{"compound": "ordered GaP0.2As0.2Sb0.6", "space_group": "R3m, no. 160", "method": "vdW-DF2", "computed E_gap [eV]": 0.00}
{"compound": "Mg2Pb2SnS5", "space_group": "R3m, no. 160", "method": "HISS", "computed E_gap [eV]": 0.91}
{"compound": "LiBa2AgAs2", "space_group": "P-6m2", "method": "mTASK", "computed E_gap [eV]": 1.25}
{"compound": "Au3Hg2", "space_group": "I4/mmm, no. 139", "method": "mBEEF", "computed E_gap [eV]": 0.00}
{"compound": "Ta2NbV3Mn6", "space_group": "Cmmm, no. 65", "system": "+1% (010) biaxial strain", "method": "HSE06 hybrid DFT", "computed E_gap [eV]": 0.00}
{"compound": "ZnSiN2", "space_group": "R-3m, no. 166", "system": "+0.8% uniaxial deformation along [0001]", "method": "PBEsol+D3(BJ)", "computed E_gap [eV]": 2.42}
{"compound": "ZnCdGa4O8", "space_group": "C2/m", "system": "+2.4% shear strain between [001] and [010]", "method": "B3LYP", "computed E_gap [eV]": 3.03}
{"compound": "IrPd3Cu4", "space_group": "P4/mmm, no. 123", "system": "in the unit cell of IrPd3Zn4", "method": "r2SCAN meta-GGA", "computed E_gap [eV]": 0.00}
{"compound": "ordered CdS0.5Se0.5", "space_group": "I4_1/amd, no. 141", "system": "-0.75% (001) biaxial strain", "method": "r2SCAN meta-GGA", "computed E_gap [eV]": 0.24}
{"compound": "Mn6Zn2CN", "space_group": "Fm-3m, no. 225", "method": "vdW-DF-C09", "computed E_gap [eV]": 0.00}
{"compound": "Ba2CoAuN", "space_group": "P4/mmm", "system": "at 1.5 GPa", "method": "r2SCAN meta-GGA", "computed E_gap [eV]": 0.00}
{"compound": "MAX-phase V2GaC", "system": "+1.2% uniaxial deformation along [11-20]", "method": "DFT-LDA", "computed E_gap [eV]": 0.00}
{"compound": "Ca2ZnC3N6", "space_group": "C2/m, no. 12", "system": "under 16 GPa pressure", "method": "N12", "computed E_gap [eV]": 3.73}
{"compound": "HfSeH2", "space_group": "I4mm, no. 107", "method": "r2SCAN meta-GGA", "computed E_gap [eV]": 0.78}
{"compound": "Mo2GaC MAX phase", "space_group": "P6_3/mmc, no. 194", "system": "+2% (0001) biaxial strain", "measured": "unstrained Mo2GaC (MAX phase, P63/mmc): band gap 0 eV (a metal, no gap)", "method": "HSEsol", "computed E_gap [eV]": 0.00}
{"compound": "ScAuCu", "space_group": "Cmcm", "method": "HSE06 hybrid DFT", "computed E_gap [eV]": 0.00}
{"compound": "CrRh3", "space_group": "Pm-3m", "method": "HSE06 hybrid DFT", "remark": "doubtful", "computed E_gap [eV]": 0.00}
{"compound": "HPbSeBr", "space_group": "C2/m, no. 12", "method": "SCAN", "computed E_gap [eV]": 1.90}
{"compound": "ZrSi3CGe3", "space_group": "Pmm2, no. 25", "method": "HSE06 hybrid DFT", "computed E_gap [eV]": 0.00}
{"compound": "Co2N", "space_group": "Pnnm, no. 58", "system": "shear strain of +5.4% between the [010] and [100] directions", "method": "PBEsol+DMFT", "computed E_gap [eV]": 0.00}
{"compound": "Cs2NaAsCl6", "space_group": "Fm-3m, no. 225", "method": "DD-PBE0", "computed E_gap [eV]": 5.12}
{"compound": "ordered InP0.5As0.25Sb0.25", "space_group": "P3m1, no. 156", "system": "-2% (0001) biaxial strain", "method": "r2SCANh+SOC", "computed E_gap [eV]": 0.40}
{"compound": "HfTiGe2O8", "space_group": "I-4", "method": "mBJ", "computed E_gap [eV]": 3.67}
{"compound": "SrO4Br2", "space_group": "Ccce, no. 68", "method": "HSE06+D3", "computed E_gap [eV]": 3.51}
{"compound": "ordered Sn0.4Ge0.2Si0.4", "space_group": "R-3m, no. 166", "system": "-1.6% (0001) biaxial strain", "method": "r2SCAN meta-GGA", "computed E_gap [eV]": 0.00}
{"compound": "ordered CdS0.25Se0.5Te0.25", "space_group": "P-4m2, no. 115", "system": "under 6 GPa pressure", "method": "TASK", "computed E_gap [eV]": 2.05}
{"compound": "PdMn8", "space_group": "I4/mmm", "method": "HISS", "computed E_gap [eV]": 0.00}
{"compound": "SnVS4", "space_group": "R3m, no. 160", "method": "optB88-vdW", "computed E_gap [eV]": 0.00}
{"compound": "FrRbAg2Te2", "space_group": "C2/m, no. 12", "method": "HSE06 hybrid DFT", "computed E_gap [eV]": 1.23}
{"compound": "BaTiF6", "space_group": "R-3m", "method": "HSE06 hybrid DFT", "computed E_gap [eV]": 6.71}
{"compound": "ordered MgS0.5Se0.5", "space_group": "P3m1, no. 156", "method": "GLLB-SC", "computed E_gap [eV]": 5.39}
{"compound": "KTaF6", "space_group": "P4_2/mcm, no. 132", "system": "in the unit cell of AgTaF6", "method": "GW (G₀W₀@HSE06)", "computed E_gap [eV]": 11.49}